Calculated properties

## reaction InF$_2$Cl⁺(g) → InF$_2$(g) + Cl⁺(g)
ωB97M-V//ωB97X-D3(BJ) results
remark: not checked against measurements
dissociation energy at 0 K: 4.87 eV

## AlSb (space group F$\bar{4}$3m, No. 216), boron-on-antimony substitution (BSb), -2 charge state, 1 × 10²⁰ defects per cm³, excluding phonon scattering by free carriers
HSE06 (partly with r²SCAN force constants) + T-matrix and Boltzmann transport results
remark: the same calculation in r2SCAN missed its lab check on dopants that give free carriers; the defect's scattering is probably a little low
lattice thermal conductivity κ$_L$ at 300 K including only the force-constant perturbation of the defect: 37.9 W/(m K)

## F on O's site in amorphous Ga-Zn oxide (Ga:Zn = 2:1), charge +1, as a fluoride ion, with F bonded to Ga at 1.89 Å, Ga at 1.95 Å
r2SCAN results
remark: a learned potential made the glass
harmonic wavenumber of the highest localised defect vibration (host immobilised): 455 cm⁻¹
q$_{Bader}$ of that F: -0.77 e

## Al+V co-substituted HfO$_2$ with the tetragonal P42/nmc structure (cation-site fractions: 6.25% Al, 6.25% V), no applied stress, one SQS realization with cell contents Hf$_{28}$Al$_2$V$_2$O$_{64}$
r²SCAN+rVV10 results
remark: the tetragonal cell is distorted, and is tetragonal only on average
density ρ: 9.749 g/cm^3
effective frequency of the polar lattice vibrations: 250 cm⁻¹

## amorphous In-Ga-Zn oxide (In:Ga:Zn = 2:1:1), Zn atom (neighbours O at 1.91, 1.95 and 2.02 Å; H at 1.72 Å; nearest metal Zn at 2.98 Å; 1.72 Å from the defect) at an O vacancy holding two H (charge +2; as one H on metal and a hydroxyl; the missing O was bonded to 1 In, 1 Ga and 2 Zn; nearest metals In at 1.8 Å, Zn at 2.0 Å, Zn at 2.2 Å, Ga at 2.4 Å and Zn at 3.6 Å)
LAK on r²SCAN geometries results
remark: such values missed their lab check; a learned potential made the glass
nuclear quadrupole coupling constant C_Q of ⁶⁷Zn: -26.8 MHz
quadrupolar asymmetry parameter η$_Q$: 0.74

## gaseous Si(NH2)(NMe2), name: amido(dimethylamido)silicon
binary-encounter-Bethe (BEB) theory on Hartree-Fock orbitals with an ωB97M-V threshold results
remark: not checked against measurements
Maxwellian electron-impact ionization rate coefficient at T$_e$ = 2 eV: 6.1e-16 m³/s
Maxwellian electron-impact ionization rate coefficient at T$_e$ = 3 eV: 3.9e-15 m³/s
Maxwellian electron-impact ionization rate coefficient at T$_e$ = 5 eV: 2.1e-14 m³/s
Maxwellian electron-impact ionization rate coefficient at T$_e$ = 10 eV: 1e-13 m³/s

## interstitial O$_2$ molecule in a-InGaZnO of composition In:Ga:Zn = 2:1:2, adjacent to a void, where the 0 charge state is a spin-triplet O$_2$ molecule with one O coordinated to no cation and the other to Zn at 2.32 Å, Fermi energy at the conduction band edge, with respect to gaseous O$_2$
r2SCAN results
remark: a learned potential made the glass; not checked against measurements, and a related check on crystals missed; without dispersion; one site in one model; includes a lasting rearrangement of the glass
energy of formation for charge state -1: 0.36 eV

## SiO$_2$(101) (α-cristobalite, 4.9 single Si-OH/nm²), ordered monolayer of the silanetriol C11H27NO3Si (O-H* + R-Si(OH)3 → O-Si(OH)2R* + H2O, R = 11-aminoundecyl)
BEEF-vdW on rev-vdW-DF2 geometries results
remark: not checked against measurements; the silanes aren't cross-linked; a small difference, which magnifies errors
ΔE per added molecule (2.45 → 4.90 molecules/nm², ΔE < 0 favorable): -0.8 eV

## Tl_i in a-SiN:H ([H] = 20 at.%), charge state q = +2, electron chemical potential at midgap, average over the cells' most stable sites
HSE06 on r²SCAN geometries results
remark: not checked against measurements; the glass is a bond-switching model; charge or spin leaves the guest in some cells; an electronic state is unsure; the guest binds to a flaw of the glass in some cells; this method may prefer other sites
solution energy with a gas-phase Tl atom as reference: 1.35 eV

## unsupported 12-cation-layer (001) slab cleaved from ferroelectric o-ZrO$_2$ (Pca21), c-axis polarization, 27 Å² cell, 2 H$_2$O added to each surface, 1 H⁺ relocated from the positively poled to the negatively poled surface
r²SCAN+rVV10 results
remark: not checked against measurements; sensitive to the arrangement of H
vacuum level difference between the polar faces (positive minus negative): 0.91 eV

## amorphous InGaZnO4 (cooled at 270 K/ps), In atom (bonded to 5 O at 2.02 to 2.31 Å), defect-free, quenched sample 7
r2SCAN results
remark: such values missed their lab check, which had only other elements; a learned potential made the glass
¹¹⁵In NMR quadrupolar coupling parameter C_Q: -275 MHz
quadrupolar asymmetry parameter η$_Q$: 0.41

## diamond cubic Si (space group Fd-3m), C on Si's site next to Pt on Si's site, charge -1, spin 1/2, about Cs symmetry, nucleus: Si with 4 Si at 2.35 to 2.39 Å, 5.44 Å from the atom with the most spin
PBEsol on HSE06 geometries results
atomic spin population (Voronoi partitioning): 0.015 electrons

## Mo$_3$Al (space group Pm$\bar{3}$n, No. 223), N substituting for Al in an off-center position
LAK + defect scattering theory results
remark: not checked against measurements
residual resistivity per atomic percent in the dilute limit: 31.1 μΩ cm per at.%

## substitutional Sb on Si sites at the Σ11 (113)[1$\bar{1}$0] symmetric tilt grain boundary of fluorite-type CoSi$_2$, 1 solute atom per 0.94 nm²
RPBE results
remark: not checked against measurements
segregation energy at the most stable site, relative to a substitutional site in bulk CoSi$_2$ (negative = favorable segregation): -0.64 eV

## β-Ga2O3 (space group C2/m), Cl migration by the interstitial mechanism, path: the lowest for long-range travel along one line, charge +1
PBEsol results
remark: a rival form or path lies close; not checked against measurements
ΔV$_m$ (> 0 if the migration barrier rises under compression): -2.3 Å³
rate of change of the diffusion barrier with equibiaxial tensile strain in the (001) plane: 15 meV/%
slope of the hopping barrier versus tensile strain for uniaxial loading along [100]: -63 meV/%

## gaseous TiCpF3, name: (cyclopentadienyl)trifluorotitanium
ωB97X-D3(BJ) results
shortest center-to-ligand Ti-C distance: 2.339 Å
center-to-ligand d$_{max}$(Ti–C): 2.351 Å
centre-to-ligand Ti–F distance: 1.773 Å
minimum Cp–Ti–F angle: 114 degrees
Cp-Ti-F angle (max.): 115 degrees
angle F-Ti-F: 104 degrees